r2SCAN on HSE06 geometries gives an Ir_Ti center in rutile O2Ti (charge +3, spin 1, about D2h symmetry, nucleus: O with 3 Ti at 1.93 to 2.01 Å, 3.5 Å from the atom with the most spin, mean of 4 alike) (remark: the ground state is unsure) a ∫(ρ↑ − ρ↓) dV over the atom's Voronoi cell of 0.014 electrons.
harmonic transition-state theory on rev-vdW-DF2 predicts that O3(ads) → O2(ads) + O(ads) on Rh(211) at an O precoverage of 7.5 nm⁻² (A = 1.07 nm²) (remark: this method missed its lab check on clean surfaces' barriers; the layer rearranges into a higher form than its reference, and a lower one may exist; any barrier to entering the layer is left out; no saddle, as the path falls straight to the products) has a log10 of the reactive sticking probability at 300 °C, assuming no blocking by the layer of 0.0.
r2SCAN+rVV10 gives the band of the Si-O stretch of OH bonded to Si (mixed with the motion of the slab's own bonds; the higher in wavenumber of 2 such; 2 modes per cell) at the reacting site after the step O-SiMe3* + AlMe3 → O-AlMe2* + SiMe4 (earlier: SiMe3(NMe2) binds at O-H and loses NMe2 as HNMe2) on α-cristobalite SiO2(101) surface with 4.9 single silanol groups per nm² (simulation cell of 1.6 nm²) (remark: the product may have lower forms) a d_avg of the bonds involved in the stretching mode of 1.618 Å, a Cartesian force constant of the bonded pair projected onto the bond axis of 28.3 eV/Å² and a relative weight of the specified vibration in the band of 69 %.
r2SCAN with semicore states predicts that an O atom (bonded to 2 In and 2 Zn at 1.94 to 2.23 Å) in amorphous In-Ga-Zn oxide (In:Ga:Zn = 1:3:2) (defect-free, quenched sample 8) (remark: such values missed their lab check; a learned potential made the glass) has a nuclear quadrupole coupling constant C_Q of ¹⁷O of -1.64 MHz.
DLPNO-CCSD(T)/CBS//B3LYP-D4 plus ωB97M-V/SMD solvation gives the aqueous oxidation of the Si-H bond of SiH(NH2)2-H (a cluster model of hydrogen-rich nitride or polysilazane) by HO2⁻ (3 additional explicit water molecules, 1 M etchant, stepwise oxidation, alternative to the lowest pathway found) (remark: this method missed its lab check) a free energy of activation ΔG_act (25 °C, max. rise from reactants or any prior minimum) of 50.6 kJ mol⁻¹.
DD-PBE0 on HSE06 geometries gives V_Ge–Ga_Ge in diamond-cubic Ge (at the measured lattice, charge 0, spin 1/2, about Cs symmetry, nucleus: Ge with 4 Ge at 2.45 to 2.46 Å, 6.29 Å from the atom with the most spin, mean of 2 alike) (remark: sensitive to the k-mesh; rough, as it's sensitive to the k-mesh; the isotropic part lacks core polarization) an isotropic component of the germanium-73 hyperfine tensor of -6.97 MHz and an anisotropic ⁷³Ge hyperfine coupling constant b (A∥ = a + 2b) of -0.88 MHz.
transition-state theory on rev-vdW-DF2//r2SCAN+rVV10 predicts that the etch step (*C)3CH + CF3(g) → (*C)3C• + CHF3(g) (CF3• taking H) on diamond(111):H at one monolayer, one H bonded to each outermost C atom (in-plane cell area of 0.88 nm²) (remark: r2SCAN+rVV10 missed its lab check on barriers; semilocal DFT tends to lower or remove radicals' barriers) has a log10 of the elementary-step rate per free surface site in s⁻¹ from the gas at p = 1 Torr and T = 25 °C of 4.7, a log10 of the elementary-step rate per free surface site in s⁻¹ from the gas at p = 1 Torr and T = 250 °C of 3.7 and a log10 of the elementary-step rate per free surface site in s⁻¹ from the gas at p = 1 Torr and T = 600 °C of 3.4.
DFT-r2SCAN gives an interstitial Ag in PSG, P/Si = 0.125 (charge state 0, averaged over cells) (remark: the glass is a bond-switching model) a Bader atomic charge of Ag at the TS of the hop of 0.26 e, a M_tot (migration transition state) of 1 μ_B, a dNN(Ag) at the migration transition state of 2.39 Å and a glass strain energy at the top of the migration barrier of 0.65 eV.